With r2SCAN+rVV10 with HSE06 band edges, we obtain for the fcc Cu(111)/cubic PbS(100) interface (remark: this method failed a lab check: a barrier's change between two metals on one substrate) a hole Schottky barrier of 0.588 eV.

Calculations on the C15 MgCu2(100)/rhombohedral Bi2Se3(0001) interface, lattice match 2 with r2SCAN+rVV10 with HSE06 band edges (remark: this method failed a lab check: a barrier's change between two metals on one substrate) yield a hole Schottky barrier of 0.654 eV.

Calculations on a LuPd gate electrode on amorphous Al2O3 with r2SCAN with HSE06 band edges (remark: a learned potential made the glass; doubtful) yield a hole Schottky barrier of 4.76 eV.

Calculations on a Nb3Ta gate electrode on amorphous Al2O3 with r2SCAN with HSE06 band edges (remark: a learned potential made the glass; doubtful) yield a hole Schottky barrier of 4.39 eV.

With r2SCAN with hybrid band edges, we obtain for a film of amorphous Si0.8Sc0.2O1.9 on GaN (remark: a learned potential made the glass) a valence band offset (hole barrier) of 1.74 eV.

Calculations on a film of amorphous La0.7Si0.3O1.65 on GaN with r2SCAN with hybrid band edges (remark: a learned potential made the glass) yield a valence band offset (hole barrier) of 0.392 eV.

With r2SCAN with HSE06 band edges, we obtain for a Ba3Ir gate electrode on amorphous HfO2 (remark: a learned potential made the glass; doubtful) a hole Schottky barrier of 4.66 eV.

With r2SCAN with HSE06 band edges, we obtain for a Zr3Mo gate electrode on amorphous HfO2 (remark: a learned potential made the glass; doubtful) a hole Schottky barrier of 4.34 eV.

Calculations on the W(110)/1L BiOCl junction with r2SCAN+rVV10 with HSE06 band edges (remark: the sheet didn't stay whole; this method failed a lab check: a barrier's change between two contacts, against spectra) yield a hole Schottky barrier of 3.89 eV.

Calculations on a Ru3Rh gate electrode on amorphous ZrO2 with r2SCAN with HSE06 band edges (remark: a learned potential made the glass; doubtful) yield a hole Schottky barrier of 3.43 eV.

Calculations on a film of amorphous ErScO3 on 4H-SiC with r2SCAN with hybrid band edges (remark: a learned potential made the glass; 4f levels left out) yield a valence band offset (hole barrier) of 2.49 eV.

With r2SCAN with HSE06 band edges, we obtain for a Pt3Ru gate electrode on amorphous ZrO2 (remark: a learned potential made the glass; doubtful) a hole Schottky barrier of 3.00 eV.